Calculated properties

With r²SCAN, we obtain for an O atom (bonded to 2 In and 1 Ga; 2.66 Å from the defect) at an O vacancy holding one H (charge -1; as H on metal; the missing O was bonded to 1 In and 2 Ga; nearest metals Ga at 1.6 Å, In at 1.6 Å, Ga at 2.2 Å, In at 3.1 Å and Ga at 3.6 Å) in a-InGaZnO4 (cooling rate 3 K/ps) (remark: not checked against measurements; a learned potential made the glass; metals trap two of the electrons, and in HSE06 such forms are almost never as stable as charge +1; without the cell's charged background, about 0.2 eV higher per unit of positive charge; with the core hole its sign may differ) an initial-state O 1s binding energy relative to the average for oxygen in the defect-free film of -0.78 eV and a defect-induced initial-state shift in the O 1s binding energy of the same atom of -0.34 eV.
Calculations on bis(ethylcyclopentadienyl)ruthenium adsorbed on a full inhibitor layer of (dimethylamino)dimethyl(octyl)silane (bound by SiMe2(nOct)(NMe2) + H* → SiC10H23* + C2H7N; 0.7 per nm²) on methylated a-SiO2 (SiOCH model) with 2.8 Si-CH3 and 1.4 OH per nm² (surface cell area 1.45 nm², p = 10 Pa) with transition-state theory on r²SCAN+rVV10 (remark: not checked against measurements; one patch of a glass that a learned potential made; the slab may have a lower form; with estimated vibrations) yield a base-10 logarithm of the equilibrium fractional coverage of the intact adsorbate at 250 °C, without reactions of -8.5.
With HSE06 on r²SCAN geometries, we obtain for an O atom (bonded to 1 In and 3 Zn at 1.96 to 2.20 Å) in In-Ga-Zn oxide (amorphous, 5:1:3 metal atomic ratio) (pristine, quenched model 4) (remark: such values missed their lab check; a learned potential made the glass; the sign means little, as η is near 1) an oxygen-17 quadrupolar coupling C_Q of -2.32 MHz.
With r²SCAN ΔSCF on HSE06+D3(BJ) geometries, we obtain for an O atom (bonded to 2 Si at 1.62 to 1.63 Å with an angle of 133°; 7.9 Å into the amorphous SiO2 from the interface) in a stack of 1L MoS2 covered by amorphous SiO2 (remark: atoms' shifts narrowly missed their lab check; one small model of the interface) a core-level shift (CLS) of O 1s from its mean binding energy at interior sites of the amorphous SiO2 of -0.01 eV.
Calculations on an isolated pair of neutral Al and Co atoms (lowest electronic state found, spin-unrestricted) with scalar-relativistic r²SCAN yield a S² expectation value at an internuclear distance of 1 Å of 0.24, a S² expectation value at an internuclear distance of 1.1 Å of 0.20, a S² expectation value at an internuclear distance of 1.2 Å of 0.15, a S² expectation value at an internuclear distance of 1.3 Å of 0.00, a S² expectation value at an internuclear distance of 1.4 Å of 2.04 and a S² expectation value at an internuclear distance of 1.5 Å of 2.06.
Calculations on Pb-doped tetragonal (P42/nmc) ZrO2 with Pb on 6.25% of cation sites and compensating vacancies on 3.12% of O sites (zero pressure, one Zr30Pb2O62 SQS) with LDA (remark: not checked against measurements) yield a one third of the trace of the optical dielectric tensor of 5.70.
With DD-PBE0, we obtain for Cl_O in amorphous In-Zn oxide (In:Zn = 1:5) (O site initially coordinated by four Zn (1.96, 1.99, 2.01, 2.09 Å), Fermi level at the CBM, chemical potentials from ½Cl2 and ½O2) (remark: a learned potential made the glass; not checked against measurements; one site in one model) a formation energy in charge state +1 of 1.84 eV.
With r²SCAN+rVV10, we obtain for an inhibitor layer of methoxytrimethylsilane (bound by SiMe3(OMe) + H* → SiC3H9* + CH4O) on OH-terminated amorphous HfO2 (6.7 OH nm⁻²) (1.19 nm² supercell, coverage of 0.8 molecules/nm²) (remark: one patch of a glass that a learned potential made) a highest occupied state of the slab referenced to the vacuum level of -5.71 eV and a lowest unoccupied level of the slab relative to vacuum of -1.42 eV.
Calculations on orthorhombic Y-Tl compound Y3Tl5 (Cmcm) (r²SCAN geometry, b < a < c setting) with PBEsol + Boltzmann transport with a constant mean free path (remark: the same calculation in r2SCAN missed its lab check) yield an effective carrier density derived from the magnitude of the averaged Hall coefficient at 295 K of 3.11 ×10²² cm⁻³ and a carrier Hall mobility normalised to a mean free path of 1 nm at 295 K of 0.852 cm²/(V s).
With RPBE//rev-vdW-DF2, we obtain for the reaction NH2NH* → NH2N* + H* on Rh(211) (remark: not checked against measurements) a reaction energy with each species adsorbed separately of -0.10 eV.
With r²SCAN, we obtain for an O atom (bonded to 2 Ga and 1 Zn; 2.09 Å from the defect) at interstitial H (charge -1; as a hydroxyl; nearest metals Ga at 2.4 Å, Zn at 2.5 Å, Zn at 2.6 Å, Zn at 2.7 Å and Ga at 2.9 Å) in In-Ga-Zn oxide (amorphous, 1:3:6 metal atomic ratio) (remark: such values missed their lab check; a learned potential made the glass; metals trap two of the electrons, and in HSE06 such forms are almost never as stable as charge +1; includes a lasting rearrangement of the glass) an oxygen-17 quadrupolar coupling C_Q of 3.68 MHz and an electric-field-gradient (EFG) asymmetry η of 0.45.
Calculations on an ordered monolayer of the amine C8H19N (R-NH2 → RNH2*, R = octyl) on Co(0001) (clean surface) (Γ = 5.44 molecules nm⁻², 2/cell) with BEEF-vdW on rev-vdW-DF2 geometries (remark: not checked against measurements) yield a ΔE_rxn per molecule (vs uncoated surface + gas, negative if favourable) of -0.77 eV and a work function Φ of the uncoated substrate of 5.14 eV.
Calculations on an F atom (bonded to C, and to Al of the surface) of intact adsorbed CHF3 on clean (0001) face of Al2O3 in the alpha phase (areal coverage of 0.73 per square nanometer) with r²SCAN+rVV10 yield a F-C bond distance of 1.46 Å, a F–Al(surf) bond length of 1.94 Å and a height above the topmost non-hydrogen atom of the adsorbate-free surface of 2.1 Å.
Calculations on the reaction AlCpCl2* → AlCpCl* + Cl* on Al-terminated Al3Ti(110) with harmonic transition-state theory on rev-vdW-DF2 (remark: this method missed its lab check on barriers) yield a decadic logarithm of the forward rate coefficient in s⁻¹ at 200 °C of 11.1, a decadic logarithm of the forward rate coefficient in s⁻¹ at 300 °C of 11.4, a decadic logarithm of the forward rate coefficient in s⁻¹ at 400 °C of 11.6, a log₁₀(k_−1/s⁻¹), reverse step, per site with θ = 1 for each reacting adsorbate, T = 300 °C of 12.5 and a log10 of the fraction of gas-phase collisions with the surface that lead to reaction at 300 °C of 0.0.
With scalar-relativistic PBE0, we obtain for the V–Lu pair (neutral atoms, isolated) (lowest-energy electronic solution found, vs. two non-interacting atoms) (remark: not checked against measurements) a pair potential V(r) at r = 0.7 Å of 619.0 eV, a pair potential V(r) at r = 0.8 Å of 354.4 eV, a pair potential V(r) at r = 0.9 Å of 206.2 eV, a pair potential V(r) at r = 1 Å of 123.6 eV, a pair potential V(r) at r = 1.1 Å of 76.21 eV and a pair potential V(r) at r = 1.2 Å of 47.59 eV.
With PBE0-D3(BJ)//ωB97X-D3(BJ), we obtain for the gas-phase ion-pair formation e⁻ + AlBrI2 → AlBrI⁺ + I⁻ + e⁻ (remark: not checked against measurements) a 0 K thermochemical threshold energy of 7.79 eV.